Computed values

clean (100) surface of TiN, reaction MoF6 → MoF6* (between the inhibitors) at a full inhibitor layer of ethanol (bound by EtOH → C2H5O* + ½ H2; 6.7 per nm²), supercell area 1.78 nm², p_gas = 10 Pa by transition-state theory on optB88-vdW//r2SCAN+rVV10 (remark: not checked against measurements; each molecule is taken to wait as the bound ion; from a constrained structure, not a true saddle; its electronic state is in doubt; the adsorbed precursor is ionized, so this holds only at about one per cell; the top may be a constrained point on the way into the layer; with estimated vibrations) -> Arrhenius activation energy at 400 °C, relative to the adsorbed state 1.21 eV, log10 of the rate constant from the adsorbed state in s⁻¹ at 400 °C 3.1, log10 of the site-normalized forward reaction rate in s⁻¹ at 400 °C, treating the reaction as irreversible 2.1